{"formula": "hydrogen-decorated oxygen vacancy close to the a-Al2O3/bixbyite-In2O3(001) interface", "case": "at a depth of 7.3 Å from interface 1 in bixbyite In2O3", "xc": "HISS", "remark": "one site in one model; a metastable level in HSE06; the passivant doesn't stay bonded at the defect; the same calculation in HSE06 missed its lab check", "ε(+2/+1) relative to the valence band maximum of bixbyite In2O3 [eV]": 2.03}